- CO adsorbed on Hf/N-terminated HfN(100): rev-vdW-DF2 ΔE_ZPE upon adsorption 0.05 eV, net atoms-in-molecules (AIM) charge of the adsorbate -0.42 e, adsorption-induced work function change at a coverage of one adsorbate per 1.03 nm² 0.37 eV, highest adsorbate normal-mode frequency (harmonic approximation) 1894 cm⁻¹
- vtms adsorbed on Al/Cu-terminated θ-CuAl2(101), vtms: vinyltrimethylsilane, SiC5H12: rev-vdW-DF2 ΔE_ZPE upon adsorption -0.02 eV, net atoms-in-molecules (AIM) charge of the adsorbate -1.28 e, adsorption-induced work function change at a coverage of one adsorbate per 1.41 nm² -0.25 eV, highest adsorbate normal-mode frequency (harmonic approximation) 3017 cm⁻¹